HSE predicts that AuNa₅BrCl₃ (Cm, monoclinic) has a mean Cl–neighbor distance (6 nearest neighbors) of 2.861 Å and a mean Br–neighbor distance (6 nearest neighbors) of 2.954 Å.